First-principles data

crystal & system & method & remark & log10 of the net rate per site in s⁻¹, ignoring competing reactions (150 °C) & log10 of the net rate per site in s⁻¹, ignoring competing reactions (250 °C) & log10 of the net rate per site in s⁻¹, ignoring competing reactions (350 °C) & log10 of the net rate per site in s⁻¹, ignoring competing reactions (450 °C) \\
\hline
methylated a-SiO$_2$ representing SiOCH, with surface densities of 2.8 nm⁻² for Si-CH$_3$ and 1.4 nm⁻² for OH & reaction OH* + phenol → OPh* + H2O, 10 Pa gas pressure, 1.45 nm² cell & transition-state theory on rev-vdW-DF2//r2SCAN+rVV10 & this method missed its lab check on sticking probabilities; one patch of a glass that a learned potential made; the slab may have a lower form; with estimated vibrations & -9.6 & -8.1 & -7.0 & -6.3 \\